Calculated properties

Li substituting for Cd in CdSe (Fm-3m) (1 in 16) was studied in HSE06 hybrid DFT, where its computed largest eigenvalue gap in the neighborhood of the Fermi level equals 0.337 eV and its computed E$_{LUMO}$ − E$_{HOMO}$ equals 0.000 eV. When undoped CdSe (P63mc) is measured, the band gap is 1.74 eV (300 K).
Sr$_{\mathrm{Ba}}$ (10-fold site) in gurimite (Ba$_3$V$_2$O$_8$) (dopant: Sr, 16.7%) was studied in HSE06 hybrid DFT, where its computed largest eigenvalue gap in the neighborhood of the Fermi level equals 5.475 eV and its computed E$_{LUMO}$ − E$_{HOMO}$ equals 5.475 eV. Experimentally, undoped Ba3V2O8 (rhombohedral, R-3m) has an optical gap of 4.0 eV (fundamental absorption boundary, optical absorption).
Ga$_2$Se$_2$Te (I4$_1$md) was studied in vdW-DF2, where its computed largest eigenvalue gap in the neighborhood of the Fermi level equals 1.751 eV and its computed E$_{LUMO}$ − E$_{HOMO}$ equals 1.751 eV.
Within r2SCAN+rVV10, a neutral O interstitial in Cs2LaLuS4 (P-3m1) (32-atom cell) is found to have a computed largest eigenvalue gap in the neighborhood of the Fermi level of 2.499 eV and a computed E$_{LUMO}$ − E$_{HOMO}$ of 2.499 eV.
Within HISS, Cd$_2$HgSe$_3$ (R3) is found to have a computed largest eigenvalue gap in the neighborhood of the Fermi level of 1.293 eV and a computed E$_{LUMO}$ − E$_{HOMO}$ of 1.293 eV.
Within HSE06 hybrid DFT, S$_{\mathrm{O}}$ (site 1 of 2) in Rh$_2$O$_3$(II) (1/24 substitution) is found to have a computed largest eigenvalue gap in the neighborhood of the Fermi level of 2.378 eV and a computed E$_{LUMO}$ − E$_{HOMO}$ of 2.378 eV. Experiment gives undoped Rh2O3 (corundum, R-3c) an optical gap of 1.22 eV (298 K, indirect, reflectance).
As$_{\mathrm{Si}}$ in Al$_2$SiSe (I$\bar{4}$2d) (1/8 substitution) was studied in HSE06 hybrid DFT, where its computed largest eigenvalue gap in the neighborhood of the Fermi level equals 1.692 eV and its computed E$_{LUMO}$ − E$_{HOMO}$ equals 0.000 eV.
Ga6SbAs5 (P31m) was studied in PBEsol0, where its computed largest eigenvalue gap in the neighborhood of the Fermi level equals 1.774 eV and its computed E$_{LUMO}$ − E$_{HOMO}$ equals 1.774 eV.
Within M06-2X, an Ir-on-Bi substitution in Bi2Ge3O9 (P6_3/m, hexagonal) (1 of 4 replaced) is found to have a computed largest eigenvalue gap in the neighborhood of the Fermi level of 6.792 eV and a computed E$_{LUMO}$ − E$_{HOMO}$ of 6.792 eV.
Within GW (G0W0@r2SCAN), Fe$_{\mathrm{Zn}}$ (4-fold site) in ordered inverse spinel Zn$_2$TiO$_4$ (1/8 substitution) (remark: doubtful) is found to have a computed largest eigenvalue gap in the neighborhood of the Fermi level of 2.401 eV. Experimentally, undoped Zn2TiO4 (cubic inverse spinel, Fd-3m) has an optical gap of 3.44 eV (direct Tauc plot, phase assigned within multiphase powder, diffuse reflectance Tauc plot).
Within HSE06 hybrid DFT, Bi$_3$InS$_6$ (Cmc2$_1$) is found to have a computed largest eigenvalue gap in the neighborhood of the Fermi level of 2.095 eV and a computed E$_{LUMO}$ − E$_{HOMO}$ of 2.095 eV.
Zn$_{\mathrm{Cr}}$ in NaCaCrH$_6$ (F$\bar{4}$3m) (1/4 substitution) was studied in rVV10+SOC, where its computed largest eigenvalue gap in the neighborhood of the Fermi level equals 0.924 eV and its computed E$_{LUMO}$ − E$_{HOMO}$ equals 0.000 eV.
Within HSE06 hybrid DFT, V substituting for Ge in AgTlGeF6 (F-43m) (1 in 4) (remark: doubtful) is found to have a computed largest eigenvalue gap in the neighborhood of the Fermi level of 3.105 eV.
Within HISS, Se$_{\mathrm{S}}$ (next to 1 Zn) in Zn$_2$In$_2$S$_5$ (R3m) (1/20 substitution) is found to have a computed largest eigenvalue gap in the neighborhood of the Fermi level of 1.241 eV and a computed E$_{LUMO}$ − E$_{HOMO}$ of 1.241 eV. Measurements on undoped Zn2In2S5 (IIIa, R3m) find a band gap of 2.62 eV (300 K, direct, E perpendicular to c, reflection).
Within HSE06 hybrid DFT, V$_{\mathrm{Rb}}$[0] in RbKAuSb (P2$_1$/m) (32-atom supercell) is found to have a computed largest eigenvalue gap in the neighborhood of the Fermi level of 1.233 eV, a computed E$_{LUMO}$ − E$_{HOMO}$ of 0.027 eV and a total magnetization of the cell of 1 μ_B.
Within DSH, Sb$_{\mathrm{Ti}}$ in Cs$_2$TiF$_6$ (Fm$\bar{3}$m) (1/4 substitution) is found to have a computed largest eigenvalue gap in the neighborhood of the Fermi level of 5.993 eV, a computed E$_{LUMO}$ − E$_{HOMO}$ of 4.613 eV, a total magnetization of the cell of 1 μ_B and a max. atomic spin moment m$_s$ of 0.239 μ_B.